First-principles data

When the (110) facet of manganese mononitride (MnN) (space group I4/m) (thickness t = 5.3 Å) is calculated with HSE12, the work function is 5.46 eV.
When Ti substituting for Nb in a sheet of NbAsSe5 (1 in 4) is calculated with HSE06 (remark: doubtful), the work function is 4.84 eV.
We ran r2SCAN on the (10-10) facet of Co5Pd (space group P-3m1) (thickness t = 4.4 Å) and found that its work function is 4.61 eV.
We ran vdW-DF-C09 on a (001) slab of HfNb2Ge (about 8 Å thick, orientation given in the ordered crystal's axes, with zirconium in place of the outermost niobium) and found that its work function is 3.50 eV.
We ran optPBE-vdW on a sulfur-on-chlorine substitution (S_Cl) in a sheet of RuTlOCl4 (sublattice concentration 1/16) (remark: doubtful) and found that its work function is 6.65 eV.
We ran vdW-DF3-opt2 on the (100) facet of SrAuCuSi2 (space group I-4m2) (thickness t = 6.4 Å) and found that its work function is 4.07 eV.
When a (11-20) slab of BaAuGa2 (about 9 Å thick, orientation given in the ordered crystal's axes, with aluminum in place of the outermost gallium) is calculated with r2SCAN, the work function is 3.31 eV.
When the (10-10) facet of Mg3RhCu2In3 (space group P-62m) (thickness t = 19.7 Å) is calculated with HSE06, the work function is 4.08 eV.
When the (100) facet of SrMgPdSi2 (space group I-4m2) (thickness t = 6.3 Å) is calculated with r2SCAN+rVV10, the work function is 3.74 eV.
When a (110) film of Au5CuBi4 (about 12 Å thick, with As for the outermost Bi) is calculated with PBEsol, the work function is 4.71 eV.
We ran r2SCAN on the (010) facet of La3Rh2In3 (space group C2/m) (thickness t = 11.9 Å) and found that its work function is 3.40 eV.
When a (001) film of Pd2Au4In3 (about 8 Å thick (on the ordered crystal's own axes), with Ga for the outermost In) is calculated with r2SCAN, the work function is 4.75 eV.
We ran HSEsol on the (010) facet of TaNi4Ga (space group C2/m) (thickness t = 15.5 Å) and found that its work function is 4.74 eV.
When a (10-10) slab of MgPdGa (about 8 Å thick, orientation given in the ordered crystal's axes, with yttrium in place of the outermost gallium) is calculated with PBEsol, the work function is 3.50 eV.
When the (10-11) facet of Mg3Zr2 (space group R-3m) (thickness t = 11.0 Å) is calculated with v2-sregTM, the work function is 3.76 eV.
When the (100) facet of Hf2Zn (space group I4/mmm) (thickness t = 6.4 Å) is calculated with PBEsol, the work function is 4.01 eV.
We ran PBEsol on the (001) surface of TaRh2 (space group I41/amd) (6.0 Å film) and found that its work function is 4.83 eV.
We ran LDA on the (110) surface of Ti4Fe (space group I4/m) (15.0 Å film) and found that its work function is 3.71 eV.
We ran PBEsol on the (110) facet of WCo3Al2 (space group P4/mmm) (thickness t = 3.9 Å) and found that its work function is 4.72 eV.
When the (100) facet of FeCuAl (space group P4/nmm) (thickness t = 5.8 Å) is calculated with r2SCAN, the work function is 3.85 eV.
We ran PBEsol on the (10-11) facet of Sr4Pt2Au (space group R-3m) (thickness t = 8.8 Å) and found that its work function is 2.59 eV.
We ran HSE06 on the (001) facet of TiTa2Ge6 (space group C222) (thickness t = 13.5 Å) and found that its work function is 4.33 eV.
We ran PBEsol on a (010) slab of LaRu2B2 (thickness ≈ 9 Å) and found that its work function is 4.05 eV.
When the (10-11) surface of Co3Ni2 (space group R-3m) (6.3 Å film) is calculated with PBEsol, the work function is 4.76 eV.